First-principles data

* C15 MgZn2, Ti at the Mg position (TiMg), 1 in 8: DFT (r2SCAN) substitution energy E_sub -0.19 eV
* LiMg2Pt (space group R-3m), Au at the Li position (AuLi), under +2% of biaxial strain in the (111) plane, 1 in 8: DFT-PBE substitution energy E_sub -0.35 eV
* SnGe4STe4 (space group Cm), Se substituting for Te (site 2 of 4), 1 in 12: DFT (LDA) (remark: doubtful: it includes the strain energy of another functional's geometry) substitution energy E_sub -0.23 eV
* TaNbAsP (space group Imm2), Si substituting for As, 1 in 9: DFT-PBEsol substitution energy E_sub 0.78 eV
* LiMg2 (space group P-3m1), Ag substituting for Mg (next to 12 Mg), 1 in 16: MACE-MPA-0 (machine-learned potential) substitution energy E_sub -0.39 eV
* BiSbSeTe2 (space group Cm), Br substituting for Te (site 1 of 4), 1 in 12: MACE-MPA-0+D3(BJ) (machine-learned potential) substitution energy E_sub -0.70 eV
* BaSi4Sr (space group P-3m1), Bi at the Si position (BiSi) (site 1 of 2), 1 in 16: DFT-PBE substitution energy E_sub 0.74 eV
* B2 NiGa (space group Pm-3m), Cd substituting for Ga, 1 in 16: PET-OMAD-S (machine-learned potential) substitution energy E_sub 0.81 eV
* KNi2Se2 (space group I4/mmm), Al at the Ni position (AlNi), 1 in 10: DFT-PBEsol substitution energy E_sub -0.85 eV
* CdS2SeZn2 (space group P3m1), In at the Zn position (InZn) (next to 3 S and 1 Se), 1 in 8: MACE-MPA-0 (machine-learned potential) substitution energy E_sub 0.75 eV
* aurostibite (gold diantimonide), Ge at the Sb position (GeSb), 1 in 16: DFT-PBEsol (remark: doubtful: it includes the strain energy of another functional's geometry) substitution energy E_sub 0.20 eV
* In2Ga3PAs4 (space group Cm), Fe substituting for Ga (site 2 of 3), 1 in 9: WC (remark: doubtful: it includes the strain energy of another functional's geometry) substitution energy E_sub 1.82 eV
* Zr3CN2 (space group P-3m1), Sn substituting for Zr (next to 3 C and 3 N), 1 in 12: DFT-PBEsol substitution energy E_sub 5.80 eV
* S3Sb4Se3 (space group Pmc21), As at the Se position (AsSe) (5-fold site), 1 in 12: revPBE+D3(BJ) (remark: doubtful: it includes the strain energy of another functional's geometry) substitution energy E_sub 1.44 eV
* LuScSi2O7 (space group C2), N substituting for O (site 3 of 4), 1 in 21: SevenNet-0 (machine-learned potential) substitution energy E_sub 5.09 eV
* iron (space group I4/mmm), substitutional Co (CoFe), 1 in 32: AM05 (remark: doubtful: it includes the strain energy of another functional's geometry) substitution energy E_sub 0.14 eV